## Mn3Ga (P63/mmc)
WC results
remark: not the ground state; doubtful: the cells may be in different spin or electronic states, so their differences needn't come from the stated change
net magnetic moment: 0.80 μB per atom
observed: Mn3Ga (D022, I4/mmm): saturation moment per atom = 0.26 μB

## tetragonal Ti3Ni5 (P4/mmm), (110) surface plane, film 4.3 angstroms in thickness
GGA-PBEsol results
surface energy: 2.02 J/m²

## Sc3ZnAl2 (P4/mmm), (110) surface, 9.3 Å film
r²SCAN results
mean distance to the nearest neighbour: 2.874 Å
distance between the film's outermost nuclei: 7.454 Å
shortest distance between two atoms: 2.823 Å

## rhombohedral Ti2TaMo2 (R-3m), (0001) surface plane, film 9.2 angstroms in thickness
HSE results
remark: doubtful: it includes the strain energy of another functional's geometry
surface energy: 2.60 J/m²

## tetragonal K2UO4 (I4/mmm), (001) surface plane, film 19.8 angstroms in thickness
r²SCAN+D3(BJ)-ATM results
ionization potential: 4.18 eV

## Nb2CoNi3 (P63/mmc), Ru substituting for Co, 1 in 6
r²SCAN results
substitution energy: -0.12 eV

## orthorhombic ordered In0.25Al0.75As (I2_12_12_1)
DD-PBE0 results
theoretical widest gap near the Fermi level: 1.939 eV
theoretical gap between filled and empty levels: 1.939 eV

## monoclinic Ba2Ca3Ag2 (C2/m)
GGA-PBEsol results
volume: 36.2 Å³ per atom

## Y5Pd4Ga (P4/mmm), neutral Ga vacancy, 40-atom cell
r²SCAN+rVV10 results
density of states within about 0.4 eV of the Fermi level: 0.587 states/eV per atom

## monoclinic ScSeS (C2/m), (001) surface plane, film 10.1 angstroms in thickness
HSE results
electron affinity: 3.78 eV

## hexagonal ordered Ba0.5Sr0.5 (P6_3/mmc), La incorporated on the Ba sublattice (LaBa), 1 of 18 replaced
HSE results
substitution energy: 0.61 eV

## GaN (P42/mnm)
AM05 results
theoretical widest gap near the Fermi level: 2.008 eV
theoretical gap between filled and empty levels: 2.008 eV
observed: GaN (wurtzite, P63mc): band gap = 3.4 eV (at Γ)

## In2GaP2As (Cm), (010) surface, 6.1 Å film
r²SCAN results
electron affinity: 4.55 eV

## low cristobalite (SiO2), Zn incorporated on the Si sublattice (ZnSi), 1 of 8 replaced
SCAN0 results
theoretical widest gap near the Fermi level: 3.863 eV
theoretical gap between filled and empty levels: 1.468 eV
net spin moment of the cell: 2 μB
largest spin moment on one atom: 0.466 μB
observed: undoped SiO2 (phase not stated): band gap = 9.0 eV (indirect)

## Ag2HgGeSSe3 (Cm)
PET-MAD-S 1.6+D3(BJ) (machine-learned potential) results
remark: without LO-TO splitting
highest zone-center phonon frequency: 350 cm⁻¹

## Au2Cu (I4/mmm), (001) surface, 21.9 Å film
AM05 results
density of states within about 0.2 eV of the Fermi level: 0.259 states/eV per atom

## trigonal CuZnTe2 (P3m1), (11-20) surface plane, film 4.1 angstroms in thickness
r²SCAN results
theoretical band gap: 0.00 eV

## monoclinic Mg5Pt2 (C2/c), (001) surface plane, film 3.7 angstroms in thickness
HISS results
theoretical band gap: 0.00 eV

## Cu4In4Te3SeS4 (P1)
vdW-DF2 results
formation energy: -0.43 eV per atom

## monoclinic TaTi2Si3 (P2/m)
PET-OMAD-S (machine-learned potential) results
formation energy: -0.51 eV per atom

## B2 RuAl (Pm-3m), W substituting for Al, 1 in 16
HSE results
density of states within about 0.4 eV of the Fermi level: 0.518 states/eV per atom

## orthorhombic MgAg2GeS4 (Pmn2_1)
r²SCAN0 results
theoretical widest gap near the Fermi level: 3.260 eV
theoretical gap between filled and empty levels: 3.260 eV

## tetragonal Cs2AgBiI5Br (I4mm)
GGA-PBEsol results
formation energy: -1.07 eV per atom

## tetragonal La2Pd4P3 (I-4m2), (100) surface plane, film 6.2 angstroms in thickness
mBEEF results
remark: doubtful: it includes the strain energy of another functional's geometry
surface energy: 1.23 J/m²